DFT results

a-InGaZnO4 (low density, 4.75 g/cc), O atom (bonded to 2 In and 1 Ga at 1.82 to 2.16 Å), quenched structure 7, no defects by HSE06 on r2SCAN geometries (remark: such values missed their lab check; a learned potential made the glass) -> ¹⁷O C_Q 5.16 MHz
amorphous In-Ga mixed oxide with a molar In-to-Ga ratio of 1:5, O atom (bonded to 3 Ga; 3.59 Å from the defect) at interstitial H (charge -1; as H on metal; nearest metals Ga at 1.6 Å, In at 2.5 Å, Ga at 3.0 Å, Ga at 3.2 Å and Ga at 3.5 Å) by LAK on r2SCAN geometries (remark: such values missed their lab check; a learned potential made the glass; usually not the lowest form at this charge) -> ¹⁷O C_Q 4.63 MHz
amorphous 2:1:2 indium-gallium-zinc oxide, O atom (bonded to 1 In, 1 Ga and 1 Zn; 2.43 Å from the defect) at an O vacancy (charge 0; the missing O was bonded to 1 In and 2 Ga; nearest metals Ga at 1.6 Å, Ga at 1.6 Å, In at 2.7 Å, Ga at 3.2 Å and Zn at 3.3 Å) by r²SCAN (remark: such values missed their lab check; a learned potential made the glass) -> ¹⁷O C_Q 3.93 MHz, electric field gradient asymmetry parameter 0.48
Ga2O3 with an amorphous structure, O atom (bonded to 3 Ga; 3.83 Å from the defect) at an O vacancy holding two H (charge +2; as one H on metal and a hydroxyl; the missing O was bonded to 4 Ga; nearest metals Ga at 1.8 Å, Ga at 2.1 Å, Ga at 2.2 Å, Ga at 2.4 Å and Ga at 3.3 Å) by r²SCAN (remark: such values missed their lab check; a learned potential made the glass) -> ¹⁷O C_Q 5.64 MHz, electric field gradient asymmetry parameter 0.60